Calculated properties

Formula; Symmetry; System; Method; Result
MnIr2Al4; R-3m; (0001) surface, 13.4 Å film; rev-vdW-DF2; magnetic moment per atom 0.45 Bohr magnetons per atom
Pt5Sn(100) surface; C2/m; 4.2 Å thick layer; DFT (r2SCAN); work function Φ 5.11 eV
ordered Zn0.5Cd1.5GePbAs4; C2; -; DFT (r2SCAN); "crystal density 6.043 g/cc; mean distance to the closest neighbouring atom 2.522 Å; lattice parameter a 8.459 Å; lattice parameter b 11.98 Å; c 8.466 Å; β angle of the conventional unit cell 90.01 °"
InGa3Al4As8; Cm; Se substituting for As (site 5 of 8), 1 in 24; hybrid DFT (HSE06); calculated occupied-unoccupied gap 0.000 eV